First-principles data

DFT (PBEsol) run on tetragonal Hf3NbC2N2 (P4mm, no. 99) finished: cell volume per atom = 11.6 Å³ per atom